## YInO3 [R32]
DFT (PBE) results
E_f: -2.50 eV per atom

## Zn3SSe2 [Imm2]
DFT (PBEsol) results
a: 3.921 Å
b-axis lattice constant: 11.77 Å
c: 5.541 Å
density: 5.017 g/cm³
average nearest-neighbour interatomic distance: 2.362 Å

## KIn2CSb [P4mm], -1.5% biaxial strain in the (001) plane
r2SCAN meta-GGA results
strain energy: 1.397 meV/atom
mean in-plane normal stress in the tension-positive convention: -0.632 GPa

## cubic perovskite caesium calcium bromide
HSE06@PBE results
calculated minimum direct band gap: 5.819 eV